1. TiV2SiC4 (P3m1): DFT-LDA (remark: doubtful: it includes the strain energy of another functional's geometry) ΔHf 0.07 eV/atom
2. ordered RbBr0.2I0.8 (I4/mmm): mBEEF (remark: doubtful: it includes the strain energy of another functional's geometry) ΔHf -1.87 eV/atom